Formula & Method & Energy from the start [eV] \\
\hline
ZrO2: monoclinic ZrO2 with 2 Al and 1 Cl added, and 2 Zr removed, in charge state −1, structure c9b174 & PBEsol & -0.99 \\
Si: silicon with 1 F and 2 Si added, structure a4a90f & PBEsol & 0.79 \\
SiC: 4H-SiC with 2 C and 1 O added, and 1 Si removed, in charge state −1, structure d1a832 & PBEsol & -14.68 \\
TiN: the TiN(001) surface with 3 O added, structure 70cd46 & r2SCAN & -1.15 \\
HfO2: monoclinic HfO2 with 1 C and 4 H added, in charge state +2, structure 317dac & PBEsol & -3.27 \\
Al2O3: α-Al2O3 with 1 Mg and 2 H added, and 1 Al removed, in charge state +1, structure cb226b & PBEsol & 0.20 \\
AlN: AlN with 2 Ge added, and 2 Al and 1 N removed, in charge state +1, structure 6ea58e & r2SCAN & -1.36 \\
GaN: GaN with 2 C added and 1 N removed, structure 3bdb6b & PBEsol & 0.47 \\
In2O3: In2O3 with 1 F and 2 H added, structure a66fb0 & PBEsol & -0.27 \\
MoS2: monolayer MoS2 with 2 O and 1 H added, and 1 Mo removed, structure 45b812 & PBEsol & -3.53 \\
SiO2: α-quartz with 3 O added, in charge state −2, structure 596c86 & r2SCAN & -1.08 \\
Cu: the Cu(100) surface with 2 Cu and 1 Si added, structure c62efa & PBEsol & -0.43 \\